Computed values

Q: What does r2SCAN meta-GGA give for Al3Sc (L12, Cu3Au structure type), Σ5 (210)[001] symmetric tilt GB, Mg on Al site (replacing the least crowded aluminum atom, one solute atom for every 1.12 nm²) (remark: not checked against measurements)?
A: The segregation energy E_seg (zero: solute substituting in bulk Al3Sc, negative: bound) is -0.11 eV.